{"formula": "HfZrC", "sg": "C2/m", "case": "(100) surface", "xc": "r²SCAN", "surface energy σ [J/m^2]": 1.72}
{"formula": "PtSi₂As₂", "sg": "P2₁/c", "xc": "r²SCAN", "theoretical density [g/cm3]": 7.24, "ΔE vs. competing phases [meV atom⁻¹]": 136, "cohesive energy of the solid [eV/atom]": 4.40, "total density of states (TDOS) at EF [per eV per atom]": 0.12}
{"formula": "wurtzite BeTe", "sg": "P63mc", "xc": "PBEsol, with the gap widened to HSE06's", "optical dielectric constant ε∞ with the gap opened to match HSE06": 6.8, "static relative permittivity εr with the bandgap opened to match HSE06": 7.9}
{"formula": "LiBiSe₂", "sg": "P3m1", "xc": "r²SCAN+rVV10", "enthalpy of formation [eV/atom]": -0.81}
{"formula": "CaPbSnTe₃", "sg": "I4mm", "case": "temperature: 600, bands: hse06, doping: 19", "xc": "Boltzmann transport with scattering in proportion to the density of states (r²SCAN's bands fitted to HSE06's, with spin-orbit coupling)", "Seebeck coefficient α at 600 K for 10¹⁹ cm⁻³ electron doping with relaxation time τ ∝ 1/DOS [μV K⁻¹]": -177, "Seebeck coefficient at 600 K and a hole concentration of 10¹⁹ cm⁻³ (scattering rate proportional to the DOS) [μV K⁻¹]": 263}
{"formula": "La₂GaGe₂ (111) surface", "sg": "C2/m", "xc": "r²SCAN", "work function φ [eV]": 2.97}
{"formula": "AgAlGeSe₄", "sg": "I4̄", "xc": "r²SCAN", "B0 [GPa]": 36}
{"formula": "TbInF₄ (001) surface", "sg": "Cm", "xc": "r²SCAN", "surface energy σ [J/m^2]": 0.03}